r2SCAN+rVV10 run on hydroxylated α-cristobalite SiO2(101) (single silanols, 4.9 OH/nm²), band of the O-H stretch of hydrogen-bonded OH bonded to Si (mixed with the antisymmetric C-H stretch of CH3 bonded to N; C-H stretch of CH3 bonded to N; the lower in wavenumber of 2 such; one mode per cell) at the reacting site after the step O-H* + Mo(NMe2)4 → O-Mo(NMe2)3* + HNMe2, cell covering 1.6 square nanometres (remark: not checked against measurements; the product may have lower forms) finished: infrared intensity (per cell, field normal to the surface) = 360 km/mol